Calculated properties

FeRhPt4 in Amm2 by mBEEF => magnetic moment per atom 0.96 μ_B/atom
TaZrMg2N4 in Cmmm, #65 by PET-OMat-S (machine-learned potential) => volume 10.8 A^3/atom
Lu2MnIr4As3 in P-4m2 by SevenNet-l3i5 (machine-learned potential) (remark: not the ground state; doubtful: it relaxed to a cell whose proportions differ from the given one's by over 8%) => formation energy -0.67 eV atom⁻¹
MoCe2O6 in I-42m, #121 by DFT (PBEsol) => spin polarisation near the Fermi level 94.54 %, highest spin magnetic moment among all atomic sites 0.773 μ_B